amorphous InGaZnO4 (cooled at 3 K/ps), Zn atom (bonded to 5 O; 3.81 Å from the defect) at an O vacancy holding one H (charge +1; as H on metal; the missing O was bonded to 2 Ga and 1 Zn; nearest metals Ga at 1.7 Å, Zn at 1.8 Å, Ga at 2.1 Å, Zn at 3.6 Å and In at 3.6 Å) by LAK on r2SCAN geometries (remark: such values missed their lab check; a learned potential made the glass; includes a lasting rearrangement of the glass) => nuclear quadrupole coupling constant C_Q of ⁶⁷Zn -24.2 MHz
germanium (Ge), substitutional Se dopant, q = +1, 1 unpaired spin, without phonon-carrier scattering by HSE06 (partly with r2SCAN force constants) + T-matrix and Boltzmann transport (remark: the same calculation in r2SCAN missed its lab check on dopants that give free carriers; leaves out scattering by the defect's spin or reorientation; from a small supercell, whose images affect the defect strongly) => defect density required to reduce the lattice thermal conductivity by 10% at 300 K 1.1e+19 cm^-3, defect density required to reduce the lattice thermal conductivity by 50% at 300 K 1.7e+20 cm^-3
a-Ta2O5 (4.7 OH/nm²), reaction O-H* + MoO2Cl2 → O-MoO2Cl* + HCl, 1.27 nm² supercell by r2SCAN+rVV10 (remark: one patch of a glass that a learned potential made; other bonds change too; the slab has a lower form) => q_Bader of the reacting H atom at the transition state 0.49 e, q_Bader of the reacting Mo atom at the transition state 2.59 e, q_Bader of the reacting Cl atom at the transition state -0.58 e
interstitial O in amorphous In-Ga oxide (In:Ga = 1:1), at a site where it rests at charge 0 as a peroxide ion, with O bonded to Ga at 1.92 Å, Ga at 2.08 Å, In at 2.56 Å, and O bonded to Ga at 2.07 Å, In at 2.12 Å by DFT (r2SCAN) (remark: a learned potential made the glass; not checked against measurements, and a related check on crystals missed; a single hole may be bound too weakly; one site in one model) => effective correlation energy U_eff -0.06 eV
alpha-gallia [R-3c], F-on-O substitution, charge state +1 by DFT (PBEsol) => d_F–Ga (2 nearest Ga) 2.03 Å, radial force constant kr between F and each of its 2 nearest Ga neighbours 1.9 eV/Å², F–Ga distance (3rd to 4th nearest Ga atoms) 2.29 Å, F–Ga stretching force constant for the 3rd to 4th nearest Ga atoms -0.6 eV/Å²
isolated system of one neutral fluorine atom and one neutral yttrium atom, lowest electronic state found, relative to the separated-atom limit by scalar-relativistic CCSD(T) (remark: not checked against measurements) => pair potential V(r) at r = 1 Å 47.70 eV, pair potential V(r) at r = 1.1 Å 27.62 eV, pair potential V(r) at r = 1.2 Å 14.93 eV, pair potential V(r) at r = 1.3 Å 6.578 eV, pair potential V(r) at r = 1.4 Å 1.027 eV, pair potential V(r) at r = 1.5 Å -2.587 eV
shorted metal-ferroelectric-metal structure of Pca2_1 Hf0.5Zr0.5O2(111) with Ru(0001) as top and bottom electrodes, 6 cation planes thick, ordered alloy, hcp Ru strained to fit the film, abrupt single-domain model, polarization counted from cubic fluorite, polarized from bottom to top, with one added O atom just under cation plane 2 from the bottom (by its place in the cubic fluorite), one per 45 Å², neutral cell, planes counted from the interface that the polarization points away from by r2SCAN+rVV10 (remark: not checked against measurements; the defect is spread over several sites) => layer-resolved defect-induced band shift vs. EF (cation layer 1) 0.30 eV, layer-resolved defect-induced band shift vs. EF (cation layer 2) 0.37 eV, layer-resolved defect-induced band shift vs. EF (cation layer 3) 0.42 eV, layer-resolved defect-induced band shift vs. EF (cation layer 4) 0.28 eV, layer-resolved defect-induced band shift vs. EF (cation layer 5) 0.16 eV, layer-resolved defect-induced band shift vs. EF (cation layer 6) 0.04 eV
rutile stannic oxide [P42/mnm], W interstitial defect by DFT (r2SCAN) => W–O nearest-neighbour bond length for charge +4 1.86 Å, W–O nearest-neighbour bond length for charge +3 1.93 Å
HF* → F* + H* on Ni-terminated δ-Ni2Si(100) (b < a < c setting) by optB88-vdW//rev-vdW-DF2 (remark: not checked against measurements) => ΔrE for separately adsorbed species -0.83 eV
diamond (carbon), substitutional Na dopant, defect conc. 1E20/cm3, q = +1, 2 unpaired e⁻, excl. free-carrier scattering by PBEsol (partly with r2SCAN force constants) + T-matrix and Boltzmann transport (remark: the same calculation in r2SCAN missed its lab check on dopants that give free carriers; leaves out scattering by the defect's spin or reorientation; rough, as its spin state depends on the k-points; sensitive to a small gap between the defect's levels) => average inverse relaxation time for phonon-defect scattering at 4 THz (force-constant change ΔK only) 3.1 ns⁻¹, average inverse relaxation time for phonon-defect scattering at 6 THz (force-constant change ΔK only) 160 ns⁻¹, average inverse relaxation time for phonon-defect scattering at 8 THz (force-constant change ΔK only) 290 ns⁻¹, average inverse relaxation time for phonon-defect scattering at 12 THz (force-constant change ΔK only) 62 ns⁻¹, average inverse relaxation time for phonon-defect scattering at 16 THz (force-constant change ΔK only) 150 ns⁻¹, average inverse relaxation time for phonon-defect scattering at 24 THz (force-constant change ΔK only) 120 ns⁻¹
β-Si3N4(0001) with 6.0 NH2 and 6.0 NH per nm², band of the rock of CH3 bonded to C (mixed with the rock of CH3 bonded to N; C-C stretch of CH3 bonded to C; the highest in wavenumber of 3 such; 2 modes per cell) at the reacting site after the step N-H* + Hf(NEtMe)4 → N-Hf(NEtMe)3* + HNEtMe, 1.5 nm² cell by r2SCAN+rVV10 (remark: such values missed their lab check in r2SCAN+rVV10; the product may have lower forms) => intensity-weighted average harmonic wavenumber 1071 1/cm
Si3Ge (P-4m2) containing 1.5×10²¹ Bi atoms/cm³ in place of 12.5% of the Ge atoms, ordered alloy supercell, periodic charge-neutral doping, pristine r2SCAN lattice constants, SOC not included by TASK on r2SCAN geometries (remark: the same calculation in HSE06 missed its lab check; the Fermi level is uncertain; the sampled k-points may miss some valleys) => EF relative to the VB edge 1.174 eV